Computed values

the orthorhombic zirconium nickel silicide ZrNiSi2(100) surface (Pmn21, no. 31) (9.7 Å thin film) was studied in SevenNet-l3i5 (machine-learned potential), where its E_surf equals 1.33 J/m^2.